## Mg2CaBN3 (space group P6_3/mmc, hexagonal), ε_biax = -1.5% in the (0001) plane
MACE-MPA-0 (machine-learned potential) results
remark: without LO-TO splitting
highest zone-center phonon: 1781 cm-1

## Pb3Hf2ZrO9 (space group P3m1, trigonal)
MACE-MPA-0 (machine-learned potential) results
remark: without LO-TO splitting
highest zone-center phonon: 740 cm-1

## ScBiO4 (space group Cmmm, orthorhombic)
PET-OMAD-S (machine-learned potential) results
remark: without LO-TO splitting
highest zone-center phonon: 655 cm-1

## Ni3In2Te2 (space group R-3m, rhombohedral)
SevenNet-0 (machine-learned potential) results
remark: without LO-TO splitting
highest zone-center phonon: 280 cm-1

## Ba2SrZnS4 (space group P2/m, monoclinic)
GGA-PBEsol results
remark: without LO-TO splitting
highest zone-center phonon: 271 cm-1

## Pb4GeSn3 (space group Cmm2, orthorhombic), +1.2% uniaxial deformation along [001]
r²SCAN results
remark: without LO-TO splitting
highest zone-center phonon: 188 cm-1

## NiAs-type NbS (space group P63/mmc), +3% biaxial strain in the (10-10) plane
HISS results
remark: without LO-TO splitting
highest zone-center phonon: 362 cm-1

## Sr2IrPdN2 (space group Pmmm, orthorhombic)
GGA-PBEsol results
remark: without LO-TO splitting
highest zone-center phonon: 868 cm-1

## LaTi2Ga2 (space group I4/mmm, tetragonal), lattice fixed to that of LaSc2Ga2
r²SCAN results
remark: without LO-TO splitting
highest zone-center phonon: 195 cm-1

## Sn2Ge3C (space group Cm)
GGA-PBEsol results
remark: without LO-TO splitting
highest zone-center phonon: 605 cm-1

## MgIrP (space group P-6m2, hexagonal)
SevenNet-l3i5 (machine-learned potential) results
remark: without LO-TO splitting
highest zone-center phonon: 249 cm-1

## NiCuAl (space group Cmcm)
GGA-PBEsol results
remark: without LO-TO splitting
highest zone-center phonon: 344 cm-1

## VZn5 (space group P2/m, monoclinic), lattice fixed to that of ZrZn5
r²SCAN results
remark: without LO-TO splitting
highest zone-center phonon: 209 cm-1

## MoRuIrO6 (space group P3m1, trigonal), +1% biaxial (0001) strain at constant perpendicular cell length
r²SCAN results
remark: without LO-TO splitting
highest zone-center phonon: 609 cm-1

## rock-salt YN, ε_biax = +0.5% in the (001) plane
vdW-DF results
remark: without LO-TO splitting
highest zone-center phonon: 186 cm-1

## AlBNP (space group Pmc2_1, orthorhombic), ε_biax = +1.5% in the (100) plane
GGA-PBEsol results
remark: without LO-TO splitting
highest zone-center phonon: 861 cm-1

## BaCaIn2Al2Te8 (space group P422), -2% biaxial strain in the (001) plane
GGA-PBEsol results
remark: without LO-TO splitting
highest zone-center phonon: 316 cm-1

## Sc3InBN5 (space group Imm2, orthorhombic)
GGA-PBEsol results
remark: without LO-TO splitting
highest zone-center phonon: 670 cm-1

## V3PtN (space group Pm-3m, cubic)
BEEF-vdW results
remark: without LO-TO splitting
highest zone-center phonon: 696 cm-1

## GdGaAl3 (space group I4mm, tetragonal)
HSE results
remark: without LO-TO splitting
highest zone-center phonon: 372 cm-1

## InAl3P3As (space group Amm2, orthorhombic), at 1 GPa
GGA-PBEsol results
remark: without LO-TO splitting
highest zone-center phonon: 421 cm-1

## Si2N2O (space group Cmc21), +2.25% shear strain between [001] and [100]
r²SCAN results
remark: without LO-TO splitting
highest zone-center phonon: 1081 cm-1

## Ba2LaBiO6 (space group C2/m, monoclinic)
r²SCAN results
remark: without LO-TO splitting
highest zone-center phonon: 647 cm-1

## Ag2InSnSb2 (space group R3m), -2.25% uniaxial strain along [0001], other dimensions held
r²SCAN results
remark: without LO-TO splitting
highest zone-center phonon: 146 cm-1

## L12 MnNi3, -1% uniaxial deformation along [110]
HSE results
remark: without LO-TO splitting
highest zone-center phonon: 294 cm-1

## In2GaAlO6 (space group P-6m2, hexagonal), ε_biax = +0.8% in the (0001) plane
r²SCAN results
remark: without LO-TO splitting
highest zone-center phonon: 748 cm-1

## VRh (space group P4/mmm)
HSE12 results
remark: without LO-TO splitting
highest zone-center phonon: 278 cm-1

## Ta2P3 (space group P-6m2, hexagonal), lattice fixed to that of Mo2P3
GGA-PBEsol results
remark: without LO-TO splitting
highest zone-center phonon: 646 cm-1

## PbSnSSe (space group R3m, rhombohedral)
GGA-PBEsol results
remark: without LO-TO splitting
highest zone-center phonon: 185 cm-1

## CuAl2-type Fe2B, at 8 GPa
MACE-MPA-0 (machine-learned potential) results
remark: without LO-TO splitting
highest zone-center phonon: 554 cm-1

## ZnAl4As4Se (space group R3m)
PET-OMat-S (machine-learned potential) results
remark: without LO-TO splitting
highest zone-center phonon: 380 cm-1

## TiVGe (space group P4/nmm)
PET-OMat-S (machine-learned potential) results
remark: without LO-TO splitting
highest zone-center phonon: 306 cm-1